{"compound": "an adlayer of NH on Si-terminated PtSi(011) (axes b < a < c)", "system": "1.58 nm² cell", "method": "RPBE//rev-vdW-DF2", "remark": "not checked against measurements; the surface itself rearranges; lies above a mixture of thinner and denser layers in rev-vdW-DF2; may be far too high, as forms that rebuild the surface were set aside", "mean formation energy per adsorbate (2.5 per nm², against NH3(g) and H2(g)) [eV]": 0.72}
{"compound": "adlayer of MoCp on Si-terminated Mo3Si(110)", "system": "1.35 nm² cell", "method": "optB88-vdW//rev-vdW-DF2", "remark": "not checked against measurements", "mean formation energy per adsorbate (0.7 per nm², against Mo(s), CH4(g) and H2(g)) [eV]": 4.24, "mean formation energy per adsorbate (1.5 per nm², against Mo(s), CH4(g) and H2(g)) [eV]": 4.28, "mean formation energy per adsorbate (2.2 per nm², against Mo(s), CH4(g) and H2(g)) [eV]": 4.32, "mean formation energy per adsorbate (3.0 per nm², against Mo(s), CH4(g) and H2(g)) [eV]": 4.71, "mean formation energy per adsorbate (4.4 per nm², against Mo(s), CH4(g) and H2(g)) [eV]": 5.19}
{"compound": "CH₃O(ads) on Mo(321)", "system": "1.11 nm² cell", "method": "rev-vdW-DF2", "mean formation energy per adsorbate (0.9 per nm², against CH4(g), H2O(g) and H2(g)) [eV]": -0.82, "mean formation energy per adsorbate (3.6 per nm², against CH4(g), H2O(g) and H2(g)) [eV]": -0.81, "mean formation energy per adsorbate (5.4 per nm², against CH4(g), H2O(g) and H2(g)) [eV]": -0.76, "mean formation energy per adsorbate (8.1 per nm², against CH4(g), H2O(g) and H2(g)) [eV]": -0.55, "mean formation energy per adsorbate (9.0 per nm², against CH4(g), H2O(g) and H2(g)) [eV]": -0.44, "mean formation energy per adsorbate (10.8 per nm², against CH4(g), H2O(g) and H2(g)) [eV]": -0.17}
{"compound": "adsorbed layer of carbon atoms on the mixed Mo–N termination of beta-Mo₂N(001)", "system": "1.08 nm² cell", "method": "rev-vdW-DF2", "remark": "not checked against measurements; the surface itself rearranges", "mean formation energy per adsorbate (6.5 per nm², against CH4(g) and H2(g)) [eV]": 1.01, "mean formation energy per adsorbate (7.4 per nm², against CH4(g) and H2(g)) [eV]": 1.12}
{"compound": "adsorbed layer of N,N'-dimethylacetamidinate (Me-amd) ligands on ruthenium (10-15)", "system": "1.69 nm² cell, Me-amd: N,N'-dimethylacetamidinate", "method": "rev-vdW-DF2", "remark": "not checked against measurements", "mean formation energy per adsorbate (4.1 per nm², against CH4(g), NH3(g) and H2(g)) [eV]": 3.04}
{"compound": "H-covered CoSi(100) surface with Co/Si termination (atomic H adlayer)", "system": "1.17 nm² cell", "method": "RPBE//rev-vdW-DF2", "remark": "not checked against measurements", "mean formation energy per adsorbate (0.9 per nm², against H2(g)) [eV]": -0.12, "mean formation energy per adsorbate (7.7 per nm², against H2(g)) [eV]": -0.14, "mean formation energy per adsorbate (10.2 per nm², against H2(g)) [eV]": -0.14, "mean formation energy per adsorbate (12.8 per nm², against H2(g)) [eV]": -0.09, "mean formation energy per adsorbate (15.4 per nm², against H2(g)) [eV]": -0.04, "mean formation energy per adsorbate (17.9 per nm², against H2(g)) [eV]": -0.02}
{"compound": "Al adlayer on the Rh(111) surface", "system": "1.01 nm² cell", "method": "optB88-vdW//rev-vdW-DF2", "remark": "not checked against measurements", "mean formation energy per adsorbate (1.0 per nm², against Al(s)) [eV]": -1.18, "mean formation energy per adsorbate (7.9 per nm², against Al(s)) [eV]": -1.31, "mean formation energy per adsorbate (9.9 per nm², against Al(s)) [eV]": -1.30, "mean formation energy per adsorbate (11.9 per nm², against Al(s)) [eV]": -1.26, "mean formation energy per adsorbate (13.9 per nm², against Al(s)) [eV]": -1.14, "mean formation energy per adsorbate (15.9 per nm², against Al(s)) [eV]": -1.02}
{"compound": "acetylacetonate adlayer on the Al/Co-terminated CoAl(110) slab", "system": "0.91 nm² cell, acac: acetylacetonate", "method": "r²SCAN+rVV10//rev-vdW-DF2", "remark": "not checked against measurements; the slab's lower magnetic state isn't used", "mean formation energy per adsorbate (1.1 per nm², against CH4(g), H2O(g) and H2(g)) [eV]": 3.83}
{"compound": "an adlayer of CH on Al-terminated γ-TiAl(110)", "system": "1.37 nm² cell", "method": "RPBE//rev-vdW-DF2", "remark": "not checked against measurements; the surface itself rearranges", "mean formation energy per adsorbate (8.8 per nm², against CH4(g) and H2(g)) [eV]": 1.56}
{"compound": "CHC adlayer on the Si-terminated C49-TiSi₂(021) surface (a < c < b)", "system": "1.36 nm² cell", "method": "rev-vdW-DF2", "remark": "not checked against measurements", "mean formation energy per adsorbate (0.7 per nm², against CH4(g) and H2(g)) [eV]": 2.59, "mean formation energy per adsorbate (3.7 per nm², against CH4(g) and H2(g)) [eV]": 2.63}
{"compound": "OH-covered Ni/Si-terminated NiSi(111)", "system": "1.16 nm² cell", "method": "RPBE//rev-vdW-DF2", "remark": "not checked against measurements; the surface itself rearranges; lies above a mixture of thinner and denser layers in rev-vdW-DF2; may be far too high, as forms that rebuild the surface were set aside", "mean formation energy per adsorbate (13.0 per nm², against H2O(g) and H2(g)) [eV]": -0.37}
{"compound": "overlayer of CH₃O on Al-terminated RuAl(100)", "system": "1.07 nm² cell", "method": "r²SCAN+rVV10//rev-vdW-DF2", "remark": "not checked against measurements; the surface itself rearranges", "mean formation energy per adsorbate (9.3 per nm², against CH4(g), H2O(g) and H2(g)) [eV]": -0.07}
{"compound": "OH-covered Co/Si-terminated CoSi₂(110)", "system": "1.21 nm² cell", "method": "optB88-vdW//rev-vdW-DF2", "remark": "not checked against measurements; the surface itself rearranges; at best metastable in rev-vdW-DF2; may be far too high, as forms that rebuild the surface were set aside", "mean formation energy per adsorbate (14.8 per nm², against H2O(g) and H2(g)) [eV]": -0.76}
{"compound": "overlayer of CHC species on the ZrSi₂(021) slab terminated by Si atoms (bulk axes c < a < b)", "system": "0.92 nm² cell", "method": "RPBE//rev-vdW-DF2", "remark": "not checked against measurements", "mean formation energy per adsorbate (1.1 per nm², against CH4(g) and H2(g)) [eV]": 3.42, "mean formation energy per adsorbate (2.2 per nm², against CH4(g) and H2(g)) [eV]": 3.45, "mean formation energy per adsorbate (3.3 per nm², against CH4(g) and H2(g)) [eV]": 3.49, "mean formation energy per adsorbate (5.5 per nm², against CH4(g) and H2(g)) [eV]": 3.63, "mean formation energy per adsorbate (6.6 per nm², against CH4(g) and H2(g)) [eV]": 3.66}
{"compound": "an adlayer of NH on Al/Ni-terminated NiAl(110)", "system": "0.94 nm² cell", "method": "optB88-vdW//rev-vdW-DF2", "remark": "not checked against measurements; lies above a mixture of thinner and denser layers in rev-vdW-DF2", "mean formation energy per adsorbate (4.3 per nm², against NH3(g) and H2(g)) [eV]": -0.52}
{"compound": "OH adlayer on the Si-terminated (10-11) surface of hexagonal MoSi₂", "system": "1.07 nm² cell", "method": "RPBE//rev-vdW-DF2", "remark": "not checked against measurements; the surface itself rearranges; a forced packing, past saturation", "mean formation energy per adsorbate (17.8 per nm², against H2O(g) and H2(g)) [eV]": -0.20}